First-principles data

crystal  space group  system  functional  result
Mg₄Ge₂SnSiN₈  P1, #1  -  PBE  density 4.242 g/cm³; mean distance to the nearest neighbour 1.904 Å; lattice constant a 5.233 Å; lattice constant b 5.590 Å; lattice constant c 6.709 Å; mean distance from Si to its 4 nearest neighbours 1.783 Å
NbTaCN  Pm, #6  O_C (next to 2 Nb and 4 Ta), x_O = 12.5%  PBEsol  lattice constant a 5.137 Å; lattice constant b 2.857 Å; lattice constant c 5.942 Å; mean distance from the doped site to its 6 nearest neighbours 2.257 Å; change in volume per atom -0.330 %